a polycrystalline bcc Mo interconnect line with a 1 nm nonconducting liner, trench twice as deep as wide, 295 K, diffuse walls, no grain boundaries / r²SCAN + a Boltzmann-Landauer line model (remark: not checked against measurements; some of the line model's inputs missed their lab checks) / per-length wire resistance in a 12 nm wide trench: 422 Ω/μm
polycrystalline fcc Au metallization line with a 1 nm insulating liner, trench twice as deep as wide, 295 K, diffuse walls, no grain boundaries / LAK + a Boltzmann-Landauer line model (remark: not checked against measurements; some of the line model's inputs missed their lab checks; the functionals differ widely on the bulk resistivity) / per-length wire resistance in a 12 nm wide trench: 471 Ω/μm
polycrystalline θ-CuAl2 interconnect line with no liner, trench AR 2, 295 K, non-specular walls, grains one line-width long / PBEsol + a Boltzmann-Landauer line model (remark: not checked against measurements; some of the line model's inputs missed their lab checks; the grain boundaries' resistance may not be converged) / per-length wire resistance in a 8 nm wide trench: 1760 Ω/μm / per-length wire resistance in a 10 nm wide trench: 949 Ω/μm / per-length wire resistance in a 15 nm wide trench: 317 Ω/μm / per-length wire resistance in a 20 nm wide trench: 149 Ω/μm / per-length wire resistance in a 50 nm wide trench: 15.4 Ω/μm
polycrystalline hcp Ru interconnect line with a 1 nm nonconducting liner, trench twice as deep as wide, 295 K, diffuse walls, grain length a third of the conductor's width / PBEsol + a Boltzmann-Landauer line model (remark: not checked against measurements; some of the line model's inputs missed their lab checks; the grain boundaries' resistance may not be converged) / per-length wire resistance in a 12 nm wide trench: 1350 Ω/μm